[transition-state theory on optB88-vdW//r2SCAN+rVV10 (no better than guessing on published processes)] clean Mo(110) vs. amorphous SiO2 with 4.1 OH/nm², initial uptake of diethylzinc after the inhibitor (dimethylamino)trimethylsilane (100 Pa; a full layer wherever it stays), precursor at 10 Pa (remark: r2SCAN+rVV10 missed its lab check on sticking probabilities; first steps on ideal surfaces, not a film's selectivity; one patch of a glass that a learned potential made; the slab has a lower form; this approach missed its lab check on selectivity; uptake on Mo(110) may be too high; uptake on SiO2 may be too high): log10 of the uptake rate ratio of Mo(110) to SiO2 at 150 °C = 11.4, log10 of the uptake rate ratio of Mo(110) to SiO2 at 250 °C = 10.2